According to HLE17, Al$_{2}$In$_{3}$N$_{3}$Sb$_{2}$ in R3m has a calculated band gap of 0.00 eV. At the PBEsol+SOC level, LuWO4 in Cmmm shows a calculated band gap of 0.00 eV. At the hybrid DFT (HSE06) level, Sr2NCl in P63/mmc (on the lattice of Ca2NCl) shows a calculated band gap of 2.66 eV. According to TPSS, AlCo$_{2}$CuPt$_{2}$ in P4mm has a calculated band gap of 0.00 eV. At the HSEsol level, AuMg$_{4}$ in I4/mmm (remark: doubtful: it relaxed to a cell whose proportions differ from the given one's by over 8%) shows a calculated band gap of 0.00 eV. In experiments on Au0.5Pt0.5 (alloy), the band gap is 0 eV (metallic, no gap). At the MS2 level, AuPt in P4/nmm shows a calculated band gap of 0.00 eV. According to DFT (r2SCAN), As$_{4}$BeGe$_{2}$Zn in I$\bar{4}$ has a calculated band gap of 0.91 eV. As measured, unstrained GeTe (R3m) has an optical gap of 0.8 eV (crystalline, approximate absorption edge, probably Burstein-shifted above the true gap). According to r²SCAN0, alpha-germanium telluride in R3m (-0.8% biaxial strain in the (10-10) plane) has a calculated band gap of 1.29 eV. According to HISS+SOC, CuTi$_{3}$ in Pm$\bar{3}$n (on the lattice of Ti3Au) has a calculated band gap of 0.00 eV. According to DFT (PBEsol), MgNiO$_{2}$ in I4$_{1}$/amd (+2% biaxial strain in the (001) plane, other dimensions held) (remark: not the ground state) has a calculated band gap of 0.00 eV. According to hybrid DFT (HSE06), B$_{2}$Co$_{3}$Gd in P6/mmm has a calculated band gap of 0.00 eV. When AlN (P63mc) is measured, the band gap is 6.02 eV. At the DFT (PBEsol) level, AlN in R3m shows a calculated band gap of 3.71 eV.